Crystal, System, Theory, Remark, Result
β-Si3N4(0001) with 6.0 NH2 and 6.0 NH per nm², "band of the rock of NH2 bonded to Si (the higher in wavenumber of 2 such; 4 modes per cell) at the reacting site after the step N-MoF5* + N2H4 → N-MoF4(NHNH2)* + HF (earlier: MoF6 binds at N-H and loses F as HF; one surface proton had also moved), 1.5 nm² cell", rev-vdW-DF2, such values missed their lab check in r2SCAN+rVV10; the product may have lower forms, harmonic wavenumber (intensity-weighted mean) 891 cm-1
"zinc-blende ZnS(110), with one H2S for each top Zn, a third of them split into SH and H", "band of the free S-H stretch of weakly hydrogen-bonded SH2 bonded to Zn (one mode per cell) at the reacting site after the step S-H* + HfCl4 → S-HfCl3* + HCl, 1.2 nm² cell", rev-vdW-DF2, the product may have lower forms, harmonic wavenumber 2554 cm-1
OH-terminated amorphous SiO₂ (4.1 OH nm⁻²), "band of the rock of SiH3 bonded to O (2 modes per cell) at the reacting site after the step O-H* + SiH3(NiPr2) → O-SiH3* + HNiPr2, 1.5 nm² per periodic cell", rev-vdW-DF2, "such values missed their lab check in r2SCAN+rVV10; one small patch, and a learned potential made the glass; the product may have lower forms; less sure, as it couples to atoms that were held", harmonic wavenumber (intensity-weighted mean) 712 cm-1
w-aluminum nitride, "vacant aluminum site next to boron replacing aluminum, charge -3, C1 symmetry, local vibrational mode: the only one, mainly a stretch of N-B", HSE06 at r²SCAN's lattice, the structure may be metastable in r2SCAN, harmonic wavenumber 985 cm-1